* PdNiSi in P-62m: DFT (PBEsol) theoretical energy gap 0.0 eV